Computed values

At the PBE level, hexagonal BaBeSi (P63/mmc) shows a magnetization M of 0.00 μ_B/atom.